DFT results

GdOs2Si2 [I4/mmm], Co substituting for Os, 1 in 10; MACE-MPA-0 (machine-learned potential); energy of substitution: -0.11 eV
trigonal TiHfN [P3m1], neutral Hf vacancy, 27-atom cell, from the pure elements; r2SCAN; E_form: 3.67 eV
tetragonal Ir₄MgSr₂Sb₃ [P-4m2], neutral Mg antisite on the Sb site (4-fold site), 30-atom cell, from the pure elements; PBEsol; E_form: 1.08 eV
alpha-AlCuBr₄, (101) facet, 15.0 Å film; HSE06; CBM depth below vacuum: 2.84 eV